Formula & Space group & Functional & Heat of formation [eV/atom] \\
\hline
triclinic Li6MnB4O10 & #2 & PBE+U & -2.63 \\